DFT results

Formula; Case; Theory; Remark; Harmonic frequency [cm-1]; Harmonic wavenumber with deuterium substituted for hydrogen [cm-1]
a-SiO2 (4.1 OH/nm²); "band of the antisymmetric Si-Cl stretch of Cl bonded to Si (the lower in wavenumber of 2 such; one mode per cell) at the reacting site after the step O-H* + SiCl4 → O-SiCl3* + HCl, lateral cell size 1.5 nm²"; r2SCAN+rVV10; "such values missed their lab check in r2SCAN+rVV10; one small patch, and a learned potential made the glass; the product may have lower forms"; 595; 594